When Y3InCu4O8 (yttrium indium copper oxide) [#166] is calculated with HSE06 (remark: doubtful: it includes the strain energy of another functional's geometry), the excess enthalpy over a mechanical mixture of R-3m YCuO2 and R-3m InCuO2 is 19.56 meV atom⁻¹.